Calculated properties

Np2Se5 (P42/nmc) / r2SCAN meta-GGA / mean Bader charge on neptunium atoms 1.85 e / mean Bader charge on selenium atoms -0.74 e
Ru₂NiBaO₈ (C2/m, monoclinic) / r2SCAN+U / mean Bader charge on barium atoms 1.70 e / mean Bader charge on nickel atoms 1.42 e / mean Bader charge on ruthenium atoms 2.11 e / mean Bader charge on oxygen atoms -0.92 e
HfCo2Ga5 (I4/mmm) / r2SCAN meta-GGA / mean Bader charge on hafnium atoms 1.34 e / mean Bader charge on cobalt atoms -0.37 e / mean Bader charge on gallium atoms -0.12 e
CrRa₂F₆ (Cmce, orthorhombic) / r2SCAN+U / mean Bader charge on radium atoms 1.76 e / mean Bader charge on chromium atoms 1.56 e / mean Bader charge on fluorine atoms -0.85 e
RbLaF4 (P4/mmm) / r2SCAN meta-GGA / mean Bader charge on rubidium atoms 0.91 e / mean Bader charge on lanthanum atoms 2.37 e / mean Bader charge on fluorine atoms -0.82 e
Ce2Ir3Cu (R-3m) / r2SCAN meta-GGA / mean Bader charge on cerium atoms 1.38 e / mean Bader charge on iridium atoms -0.92 e / mean Bader charge on copper atoms 0.00 e
Zn₈AuSc₃ (R3m, rhombohedral) / r2SCAN meta-GGA / mean Bader charge on scandium atoms 1.47 e / mean Bader charge on gold atoms -0.98 e / mean Bader charge on zinc atoms -0.43 e
CuIr₄Ca₂Ge₃ (P4̄m2, tetragonal) / r2SCAN meta-GGA / mean Bader charge on calcium atoms 1.45 e / mean Bader charge on iridium atoms -1.02 e / mean Bader charge on copper atoms 0.12 e / mean Bader charge on germanium atoms 0.35 e
InCuLa (P6̄2m, hexagonal) / r2SCAN meta-GGA / mean Bader charge on lanthanum atoms 1.32 e / mean Bader charge on copper atoms -0.85 e / mean Bader charge on indium atoms -0.47 e
Ni₆CoMo₂ (C2/m, monoclinic) / r2SCAN meta-GGA / mean Bader charge on molybdenum atoms 0.68 e / mean Bader charge on cobalt atoms -0.12 e / mean Bader charge on nickel atoms -0.21 e
BaMnP₂O₈ (P3̄, trigonal) / r2SCAN+U / mean Bader charge on barium atoms 1.71 e / mean Bader charge on manganese atoms 2.15 e / mean Bader charge on phosphorus atoms 3.87 e / mean Bader charge on oxygen atoms -1.45 e
BiBa₂F₈ (Imm2, orthorhombic) / r2SCAN meta-GGA / mean Bader charge on barium atoms 1.74 e / mean Bader charge on bismuth atoms 2.54 e / mean Bader charge on fluorine atoms -0.75 e
BaFe2OS2 (Pmmn) / r2SCAN meta-GGA / mean Bader charge on barium atoms 1.52 e / mean Bader charge on iron atoms 1.08 e / mean Bader charge on oxygen atoms -1.29 e / mean Bader charge on sulfur atoms -1.20 e
Bi₃SeS₃ (P2₁/m, monoclinic) / r2SCAN+rVV10 / mean Bader charge on bismuth atoms 1.16 e / mean Bader charge on selenium atoms -0.81 e / mean Bader charge on sulfur atoms -0.89 e
Al₃PtIr₂Zr₃ (P6̄2m, hexagonal) / r2SCAN meta-GGA / mean Bader charge on zirconium atoms 1.69 e / mean Bader charge on iridium atoms -3.14 e / mean Bader charge on platinum atoms -3.63 e / mean Bader charge on aluminum atoms 1.61 e
PdGd₂RaO₅ (P4/mbm, tetragonal) / r2SCAN meta-GGA / mean Bader charge on radium atoms 1.57 e / mean Bader charge on gadolinium atoms 2.11 e / mean Bader charge on palladium atoms 0.73 e / mean Bader charge on oxygen atoms -1.30 e
BiSnIn₅ (P4/mmm, tetragonal) / r2SCAN meta-GGA / mean Bader charge on indium atoms 0.09 e / mean Bader charge on tin atoms -0.14 e / mean Bader charge on bismuth atoms -0.29 e
Al₁₀Mn₂Ce (Cmcm, orthorhombic) / r2SCAN meta-GGA / mean Bader charge on cerium atoms 1.24 e / mean Bader charge on manganese atoms -1.79 e / mean Bader charge on aluminum atoms 0.23 e
GaCuPdRh (F4̄3m, cubic) / r2SCAN meta-GGA / mean Bader charge on rhodium atoms -0.46 e / mean Bader charge on palladium atoms -0.41 e / mean Bader charge on copper atoms 0.23 e / mean Bader charge on gallium atoms 0.65 e
AlInZnTe₄ (I4̄, tetragonal) / r2SCAN+rVV10 / mean Bader charge on zinc atoms 0.58 e / mean Bader charge on indium atoms 0.81 e / mean Bader charge on aluminum atoms 1.98 e / mean Bader charge on tellurium atoms -0.84 e
Zr5TiCo6 (C2/m) / r2SCAN meta-GGA / mean Bader charge on zirconium atoms 1.37 e / mean Bader charge on titanium atoms 1.30 e / mean Bader charge on cobalt atoms -1.35 e
InCa₂Si₂ (P4/mbm, tetragonal) / r2SCAN meta-GGA / mean Bader charge on calcium atoms 1.34 e / mean Bader charge on indium atoms -0.33 e / mean Bader charge on silicon atoms -1.17 e
Ga₂BaB₂O₇ (Cmcm, orthorhombic) / r2SCAN meta-GGA / mean Bader charge on barium atoms 1.67 e / mean Bader charge on gallium atoms 1.97 e / mean Bader charge on boron atoms 2.42 e / mean Bader charge on oxygen atoms -1.49 e
LiVO₈I₂ (P2₁/c, monoclinic) / r2SCAN meta-GGA / mean Bader charge on lithium atoms 0.91 e / mean Bader charge on vanadium atoms 2.28 e / mean Bader charge on iodine atoms 2.76 e / mean Bader charge on oxygen atoms -1.09 e